Within r²SCAN with the RPA's correction, a neutral nickel monovacancy in CoNi₂ (#71) is found to have an energy of a vacancy of Ni with the RPA's correction of 1.73 eV.